Simulation summary

- amorphous In-Ga-Zn oxide (In:Ga:Zn = 3:2:1), O atom (bonded to 2 In and 1 Ga; to 3 In and 1 Ga without the defect; 2.58 Å from the defect) at an O vacancy (charge +2; the missing O was bonded to 4 In; nearest metals In at 2.3 Å, In at 2.5 Å, In at 2.6 Å, In at 2.9 Å and In at 3.2 Å): HSE06 on r2SCAN geometries (remark: such values missed their lab check; a learned potential made the glass) ¹⁷O quadrupolar coupling constant C_Q 4.11 MHz
- gas-phase dissociative ionization e⁻ + SbH2(OSiMe3) → SbH(OSiMe3) + H⁺ + 2 e⁻: B2GP-PLYP-D3(BJ)//ωB97X-D3(BJ) (remark: not checked against measurements) thermodynamic threshold energy at 0 K 16.20 eV
- regular Si-Si bond plus N near the Si4O5N2-on-Si(001) interface, d_int = 1.0 Å (in Si, from interface #1): HSE06 (remark: one site in one model; not checked against measurements) binding energy E_b referenced to an isolated N atom, positive for a bound state, with the defect charge unchanged at 0 4.96 eV, E_b vs. free N atom (E_F = E_V of Si, positive if bound) 4.96 eV, binding energy E_b with respect to a free N atom (E_F at Si mid-gap, E_b > 0 if bound) 5.21 eV, N detachment energy to a free atom (electron chemical potential at the Si conduction band bottom, positive if bound) 5.78 eV
- HfZrO4 in No. 7, complex of substitutional tungsten on the hafnium site and substitutional yttrium on the hafnium site, polar orthorhombic phase, Hf and Zr in alternate (001) planes, charge 0, spin 1/2, about C1 symmetry, nucleus: O with 1 W at 2.07 Å, 2 Zr at 2.17 to 2.33 Å and 1 Hf at 2.29 Å, 2.07 Å from the atom with the most spin: r2SCAN on HSE06 geometries C_Q(¹⁷O) -2.02 MHz, spin density integrated over the atom's Voronoi cell 0.040 electrons
- wurtzite AlN in No. 186, complex of substitutional germanium on the aluminum site and substitutional lithium on the aluminum site, charge 0, spin 1/2, about Cs symmetry, nucleus: N with 3 Al at 1.89 Å and 1 Li at 2.33 Å, with the most spin: r2SCAN on HSE06 geometries (remark: in a test radical the isotropic part was over 25% off the all-electron value) a_iso(¹⁴N) 40.9 MHz, ¹⁴N anisotropic hyperfine constant b (A∥ = a + 2b) 32.8 MHz
- RuTi in No. 221, nitrogen interstitial migration, at 1 bar N2, assuming a dilute solution and no compound formation: r2SCAN+rVV10 + harmonic transition-state theory on rescaled r2SCAN geometries and vibrations (remark: not checked against measurements) common logarithm of the permeability coefficient in atoms per metre per second at 400 °C 5.1, common logarithm of the permeability coefficient in atoms per metre per second at 800 °C 10.0
- bare anatase TiO2(101), surface Ti atom (bonded to 5 O, and to O of the adsorbate; 0.6 Å below the adsorbate-free surface's top heavy atom) beside intact adsorbed AlMe2(OiPr), coverage 0.86 per nm²: HSE06 ΔSCF on r2SCAN+rVV10 geometries (remark: its lab check passed, but had no case like this; less sure, as electrons probably drifted into a level that the hole pulls down; less sure for a transition metal in a compound) ΔE_B(Ti 2p3/2) relative to the substrate line -0.01 eV
- bare tetragonal W2N(001), of the β-Mo2N type, ordered monolayer of the amine C8H19N (R-NH2 → RNH2*, R = octyl), 5.46 molecules per nm², 1 per cell: rev-vdW-DF2 (remark: not checked against measurements) bare-substrate work function 4.23 eV
- HfB2 in No. 191, Al in solid solution, rich limits from the elemental reference phases or the onset of spontaneous vacancy formation, neglecting secondary compound phases: RPBE on r2SCAN geometries (remark: the same calculation in r2SCAN missed its lab check; may not be converged with the cell's size; this route is in doubt) activation energy for Hf-vacancy-mediated diffusion at equilibrium under Hf-rich conditions, referenced to the most stable site 10.58 eV, equilibrium activation energy Q for diffusion via Hf vacancies in the B-rich limit, measured from its lowest-energy site 6.54 eV
- non-crystalline InGaZnO4, Zn atom (bonded to 4 O; 2.92 Å from the defect) at an O vacancy with one H 2.1 Å away (charge -1; as H on metal; the missing O was bonded to 1 Ga and 2 Zn; the metals nearest to the vacant site are Zn at 1.4 Å, Ga at 1.6 Å, Zn at 2.8 Å, Zn at 3.4 Å and Zn at 3.6 Å): LAK on r2SCAN geometries (remark: such values missed their lab check; a learned potential made the glass; metals trap two of the electrons, and in HSE06 such forms are almost never as stable as charge +1; the sign means little, as η is near 1) ⁶⁷Zn NMR quadrupolar coupling parameter C_Q 24.7 MHz
- organosilicate glass (SiCOH) with 25% of its bridges as Si-CH2-Si (Si32C16O48H32 model), reaction Si-C + H2S → Si-SH + H-C of one molecule with one Si-C bond, pre-reaction complex at one representative 1.85 Å Si–C bond, attacked Si coordinated by 2 O and 2 C, leaving C by 2 H and 2 Si at 110°, 110° and 111° to that bond: r2SCAN+rVV10 (remark: the glass is a bond-switching model) leaving-group distance d(Si–C_lg) at the attacked Si 1.85 Å, interatomic distance from the attacked Si center to the S of the reacting molecule 4.53 Å, distance between the attacking molecule's sulfur and the transferring hydrogen 1.35 Å, separation between the departing carbon and the hydrogen being transferred 3.69 Å
- dissociation of adsorbed SiH2Cl2 into adsorbed SiH2Cl and adsorbed Cl on the Si-terminated (011) surface of MnP-type RhSi (b < a < c setting) precovered with 10.1 F per nm², 1.58 nm² of surface per periodic cell: harmonic transition-state theory on optB88-vdW//rev-vdW-DF2 (remark: the same calculation in rev-vdW-DF2 missed its lab check on clean surfaces' barriers; the layer has a lower arrangement that the search missed; the surface itself rearranges; counts from the reactant's rearranged layer; the top may be too high, as its layer is in a higher form than the reactant's; may include a further rebuilding of the surface; any barrier to entering the layer is left out; only an estimate, as no saddle converged) log10(reaction probability per collision from the gas) at 300 °C, site blocking by the layer ignored -4.7